According to r2SCAN ΔSCF on r2SCAN+rVV10 geometries, a C atom (bonded to 3 H and Al; one of 2 alike) of intact adsorbed AlMe2Cl on fluorinated monoclinic HfO2(-111), with 18.3 F per nm² (coverage 0.76 per nm²) (remark: its lab check passed, but had no case like this; the surface is metastable, as it has a lower form; a bond of the surface opens) has a C 1s binding energy (referenced to the vacuum level of the adsorbate-free surface, calibrated to one measured line) of 288.84 eV. According to DFT-HSE06, interstitial H near the interface of nitrided SiO2 on 4H-SiC(11-20) (4.9 Å into the amorphous SiO2 from interface 2, bonded to 1 O at charge +1, bonded to 1 Si at charge -1, Fermi level at the VBM of 4H-SiC, against H2 molecules) (remark: one site in one model; not checked against measurements) has a formation energy, charge state +1 of -0.33 eV and a formation energy, charge state 0 of 2.37 eV. At the DD-r2SCAN level, Rh at the Ga position (RhGa) in zinc-blende AsGa (space group F-43m) (spin state with total moment 1 μB for defect charge +1 and 2 μB for defect charge 0) (remark: the spin is unsure; such values missed their lab check) shows a photoluminescence linewidth at 0 K for recombination of a conduction-band electron with the defect in charge state +1 of 0.11 eV and an emission linewidth at 0 K for hole capture by the 0 charge state of 0.10 eV. According to DFT (LDA), polar o-HfO2 with 6.25% of the cations replaced by Nd and 1.56% of the O sites left vacant as compensation (film constrained in plane to the (001) net of the polar phase, biaxially strained by -2%, own lowest-energy orientation, alloy modeled by one Hf30Nd2O63 SQS) (remark: not checked against measurements) has a ΔE relative to the polar Pca2_1 film of -24.1 meV per formula unit.